| Formula | Space group | Theory | Result |
|---|---|---|---|
| Zn2In2NbN5 | Cmc2_1 | r²SCAN | D_calc 6.15 g cm⁻³; energy above the convex hull of competing phases 248 meV per atom; atomisation energy per atom 3.98 eV per atom; density of states at the Fermi energy 0.23 per eV per atom |
| Ta4MoC4 | P4/nmm | r²SCAN | D_calc 13.71 g cm⁻³; atomisation energy per atom 8.17 eV per atom; density of states at the Fermi energy 0.437 per eV per atom |
| Ta2VN5 | P6_3/mmc | r²SCAN | D_calc 9.36 g cm⁻³; energy above the convex hull of competing phases 306 meV per atom; atomisation energy per atom 6.45 eV per atom; density of states at the Fermi energy 0.15 per eV per atom |
| MoBe3 | Pm-3m | r²SCAN | D_calc 5.09 g cm⁻³; atomisation energy per atom 4.48 eV per atom; density of states at the Fermi energy 0.176 per eV per atom |